DFT results

compound  space group  case  expt.  method  remark  result
CaIn₂O₄  Fd-3m  Hᵢ  -  HSE  -  (0/+) donor level above the valence band 3.51 eV; donor ionization energy (0/+) 0.05 eV
AgAuBa₄O₆  Cmcm  V_O, 8f site at (0, 0.27, 0.61)  -  HSE  further charges may be stable  (0/+) donor level above the valence band 0.95 eV; donor ionization energy (0/+) 2.11 eV
YScO3  Ibca  Zr on Sc's site, site 8c at 0.46 0 0.25  -  HSE  -  (0/+) donor level above the valence band 4.93 eV; donor ionization energy (0/+) 0.70 eV; acceptor ionization energy (−/0) 5.14 eV; (−/0) acceptor level below the conduction band 0.49 eV; (2−/−) double acceptor level above the valence band 5.49 eV; (2−/−) double acceptor level below the conduction band 0.15 eV
monoclinic HfO₂  -  S_O-La_Hf  -  PBE0  a level of La_Hf–S_O may be missing  (−/+) transition level above the valence band 2.68 eV
B₂Cu₂S₃Se  C2  Se_B  -  HSE  -  (0/+) donor level above the valence band 0.47 eV; donor ionization energy (0/+) 2.11 eV; acceptor ionization energy (−/0) 1.20 eV; (−/0) acceptor level below the conduction band 1.37 eV; (2−/−) double acceptor level above the valence band 1.62 eV; (2−/−) double acceptor level below the conduction band 0.95 eV
Hf₃O₈Sr₂  C2/m  Sr_Hf, 4h position, fractional coordinates 0, 0.26, 0.5  -  r²SCAN with HSE06 band edges  -  (2−/−) double acceptor level above the valence band 1.72 eV; (2−/−) double acceptor level below the conduction band 4.23 eV
Ag₂CdS₂Se₂Si  C2  N_S  -  r²SCAN with HSE06 band edges  -  acceptor ionization energy (−/0) 0.67 eV; (−/0) acceptor level below the conduction band 1.04 eV
AgGaTe2  I-42d  interstitial H  -  DD-RSH-CAM  -  (−/+) transition level above the valence band 0.89 eV; (−/+) transition level below the conduction band 0.70 eV
Ca₃O₆W  R-3  Hᵢ  -  HSE  -  (0/+) donor level above the valence band 4.11 eV; donor ionization energy (0/+) 0.77 eV; acceptor ionization energy (−/0) 4.39 eV; (−/0) acceptor level below the conduction band 0.48 eV
CaF₄Sr  R-3m  Hᵢ  -  DD-RSH-CAM  -  (−/+) transition level above the valence band 8.88 eV; (−/+) transition level below the conduction band 4.09 eV
Ag₂F₆Hf  P-62m  Hᵢ  -  HSE  -  (−/+) transition level above the valence band 3.53 eV; (−/+) transition level below the conduction band 1.04 eV
cubic CdTe  -  Cr_Cd  CdTe (F-43m): defect level above the valence band 1.3 eV (for Cr, single acceptor (0/-))  r²SCAN+rVV10 with HSE06 band edges  -  (0/+) donor level above the valence band 0.39 eV; donor ionization energy (0/+) 1.18 eV; acceptor ionization energy (−/0) 1.26 eV; (−/0) acceptor level below the conduction band 0.32 eV
H₆Na₂Pt  Fm-3m  Ag_Na  -  HSE  -  (2+/4+) transition level above the valence band 0.41 eV; (2+/4+) transition level below the conduction band 4.19 eV; (0/2+) transition level above the valence band 1.14 eV; (0/2+) transition level below the conduction band 3.46 eV
alpha-quartz SiO2  P3221  vacancy of Si next to interstitial Li  -  r²SCAN  the host may rearrange around v_Si–Li_i(+1); the host may rearrange around v_Si–Li_i(0)  (0/+) donor level above the valence band 0.88 eV
gahnite (Al₂O₄Zn)  -  N_O  -  r²SCAN with HSE06 band edges  -  (+/2+) double donor level above the valence band 0.59 eV; (+/2+) double donor level below the conduction band 5.39 eV; (0/+) donor level above the valence band 1.25 eV; donor ionization energy (0/+) 4.74 eV; acceptor ionization energy (−/0) 2.34 eV; (−/0) acceptor level below the conduction band 3.64 eV
BeHgSe₂  Pna2₁  Hg_Se, 4a (0.11, 0.15, 0.6)  -  r²SCAN with HSE06 band edges  -  acceptor ionization energy (−/0) 1.90 eV; (−/0) acceptor level below the conduction band 0.01 eV
α-NaFeO2-type HfN₂Sr  -  Srᵢ  -  r²SCAN with HSE06 band edges  further charges may be stable  (+/2+) double donor level above the valence band 1.19 eV; (+/2+) double donor level below the conduction band 0.00 eV; (0/+) donor level above the valence band 1.19 eV; donor ionization energy (0/+) 0.00 eV
CuNbS₃  Pnma  Cl_S, 4c lattice site at (0.42, 0.25, 0.1) in reduced coordinates  -  HSE  further charges may be stable  (0/+) donor level above the valence band 0.72 eV; donor ionization energy (0/+) 0.30 eV
BaF₆GaIn  P3m1  Fᵢ  -  r²SCAN with HSE06 band edges  -  (−/+) transition level above the valence band 2.03 eV; (−/+) transition level below the conduction band 2.79 eV
CdSe₂Zn  P-4m2  Hᵢ  -  HSE  -  (−/+) transition level above the valence band 1.64 eV; (−/+) transition level below the conduction band 0.20 eV
BaCu₂GeS₄  P3₁21  V_Ge  -  HSE  further charges may be stable  (+/2+) double donor level above the valence band 0.14 eV; (+/2+) double donor level below the conduction band 2.25 eV; (0/+) donor level above the valence band 0.36 eV; donor ionization energy (0/+) 2.02 eV; (2−/0) transition level above the valence band 1.50 eV; (2−/0) transition level below the conduction band 0.89 eV
K₂O₁₂P₄Sr  I-4  Kᵢ  -  DD-RSH-CAM  further charges may be stable  (0/+) donor level above the valence band 9.45 eV; donor ionization energy (0/+) 1.26 eV
BeGeN₂  Pna2₁  V_Ge  -  r²SCAN with HSE06 band edges  further charges may be stable  (3+/4+) transition level above the valence band 0.32 eV; (3+/4+) transition level below the conduction band 4.71 eV; (2+/3+) triple donor level above the valence band 0.63 eV; (2+/3+) triple donor level below the conduction band 4.40 eV; (+/2+) double donor level above the valence band 1.35 eV; (+/2+) double donor level below the conduction band 3.68 eV
bixbyite O₃Y₂  -  Hf_Y-Ca_Y  -  r²SCAN  -  acceptor ionization energy (−/0) 4.61 eV